| crystal | symmetry | system | method | remark | result |
|---|---|---|---|---|---|
| Li2SbTe | Amm2 | - | rev-vdW-DF2 | - | density of states within about 0.2 eV of the Fermi level 0.276 states/eV per atom; mean Fermi velocity 10.32 10⁵ m/s |
| AuCaRuSi2 | I-4m2 | - | HSE06 | - | density of states within about 0.2 eV of the Fermi level 0.299 states/eV per atom; shear modulus (Hill average) 81.52 GPa; Young's modulus (Hill average) 202.6 GPa; elastic constant C11 221.8 GPa; elastic constant C12 98.82 GPa; elastic constant C13 79.31 GPa |
| Ni6SnW | P4/mmm | - | BEEF-vdW | - | density of states within about 0.2 eV of the Fermi level 1.015 states/eV per atom |
| NbCu5 | F-43m | at 6 GPa | r2SCAN+rVV10 | - | density of states within about 0.2 eV of the Fermi level 0.443 states/eV per atom |
| Hf2Mo2V | R-3m | +1.2% uniaxial strain along [11-20] | r2SCAN | - | density of states within about 0.2 eV of the Fermi level 1.031 states/eV per atom; energy relative to the unstrained cell 0.838 meV/atom; uniaxial stress, positive in tension 1.373 GPa |
| AuCuMgSc | F-43m | on the lattice of MgScIrCu | BEEF-vdW | - | density of states within about 0.2 eV of the Fermi level 0.580 states/eV per atom; mean Fermi velocity 5.671 10⁵ m/s |
| HfIrGe | P-6m2 | - | HSE06 | - | density of states within about 0.2 eV of the Fermi level 0.523 states/eV per atom; mean Fermi velocity 4.997 10⁵ m/s; shear modulus (Hill average) 96.28 GPa; Young's modulus (Hill average) 249.8 GPa; elastic constant C11 390.4 GPa; elastic constant C12 202.2 GPa |
| HfSc2Te4 | Cmmm | - | r2SCAN | - | density of states within about 0.2 eV of the Fermi level 0.595 states/eV per atom |
| BaInMgSr | F-43m | - | r2SCAN | - | density of states within about 0.2 eV of the Fermi level 0.775 states/eV per atom; mean Fermi velocity 4.100 10⁵ m/s; Drude plasma energy (mean over directions) 3.800 eV; resistivity times mean free path, ρλ (mean over directions) 17.29 10⁻¹⁶ Ω m² |
| LaRh2Zn4 | I4/mmm | - | r2SCAN+SOC | - | density of states within about 0.2 eV of the Fermi level 0.506 states/eV per atom |
| Mg2PtPd | P4/mmm | - | HSE12s | - | density of states within about 0.2 eV of the Fermi level 0.191 states/eV per atom; mean Fermi velocity 12.73 10⁵ m/s; shear modulus (Hill average) 56.51 GPa; Young's modulus (Hill average) 145.6 GPa; elastic constant C11 200.0 GPa; elastic constant C12 57.40 GPa |
| YTiCu2 | P4/mmm | - | LDA | - | density of states within about 0.2 eV of the Fermi level 1.403 states/eV per atom; mean Fermi velocity 2.059 10⁵ m/s; largest spin moment on one atom 0.001 μB |
| Mg2In | I4/mmm | - | PBEsol | doubtful | density of states within about 0.2 eV of the Fermi level 0.379 states/eV per atom |
| Au2MgTa | I4/mmm | - | OFR2 | - | density of states within about 0.2 eV of the Fermi level 0.524 states/eV per atom; mean Fermi velocity 4.924 10⁵ m/s |
| AlB2-type niobium diboride | - | -0.8% biaxial strain in the (10-10) plane | rev-vdW-DF2 | - | density of states within about 0.2 eV of the Fermi level 0.342 states/eV per atom; mean Fermi velocity 8.276 10⁵ m/s; energy relative to the unstrained cell 2.333 meV/atom; mean in-plane stress, positive in tension -5.071 GPa |
| Cu4Si2Y | I4/mmm | - | r2SCAN+SOC | - | density of states within about 0.2 eV of the Fermi level 0.284 states/eV per atom |
| NbSTe | P3m1 | on the lattice of VSTe | PBEsol+SOC | - | density of states within about 0.2 eV of the Fermi level 0.794 states/eV per atom |
| CdPb2SnTe4 | P4mm | -2.4% biaxial strain in the (110) plane, other dimensions held | r2SCAN | - | density of states within about 0.2 eV of the Fermi level 0.073 states/eV per atom; energy relative to the unstrained cell 15.34 meV/atom; mean in-plane stress, positive in tension -3.383 GPa |
| Ba2FN2 | C2/c | - | vdW-DF3-opt2 | - | density of states within about 0.2 eV of the Fermi level 0.391 states/eV per atom |
| MoNb2Zn | P4/mmm | -2.25% uniaxial strain along [110] | HSE06 | - | density of states within about 0.2 eV of the Fermi level 0.303 states/eV per atom; energy relative to the unstrained cell 5.903 meV/atom; uniaxial stress, positive in tension -5.293 GPa |
| CrRh2 | P6_3/mmc | -1% biaxial strain in the (11-20) plane | SCAN+rVV10 | - | density of states within about 0.2 eV of the Fermi level 0.712 states/eV per atom; energy relative to the unstrained cell 5.391 meV/atom; mean in-plane stress, positive in tension -6.348 GPa |
| In2Ir | C2/m | - | HSE06 | - | density of states within about 0.2 eV of the Fermi level 0.316 states/eV per atom |
| Mg2Pb3 | R-3m | +2.4% shear strain between [0001] and [11-20] | rVV10 | - | density of states within about 0.2 eV of the Fermi level 0.499 states/eV per atom |
| LaLi2S3 | P-3m1 | - | r2SCAN+SOC | - | density of states within about 0.2 eV of the Fermi level 0.760 states/eV per atom |